First-principles data

1. La3ZnGaSe7 (P63), Si on Ga's site, in the growth that favours it most: r²SCAN+rVV10 with HSE06 band edges (remark: further charges may be stable) defect formation energy E^f for a mid-gap Fermi level 0.27 eV